Computed values

Ti4SnC2S (space group P-6m2) by r2SCAN -> volume-normalized absorption cross section of a small nanosphere in water (400–700 nm) 15 μm²/μm³, volume-normalized absorption cross section of a small nanosphere in water (700–1350 nm) 5.4 μm²/μm³
ScCoRh2C (space group P4/mmm) by r2SCAN -> volume-normalized absorption cross section of a small nanosphere in water (400–700 nm) 11 μm²/μm³, volume-normalized absorption cross section of a small nanosphere in water (700–1350 nm) 4.0 μm²/μm³
Y2MgAg2 (space group P4/mbm) by r2SCAN -> volume-normalized absorption cross section of a small nanosphere in water (400–700 nm) 28 μm²/μm³, volume-normalized absorption cross section of a small nanosphere in water (700–1350 nm) 6.0 μm²/μm³
LaNi2Cu2 (space group I4/mmm) by r2SCAN -> volume-normalized absorption cross section of a small nanosphere in water (400–700 nm) 13 μm²/μm³, volume-normalized absorption cross section of a small nanosphere in water (700–1350 nm) 5.3 μm²/μm³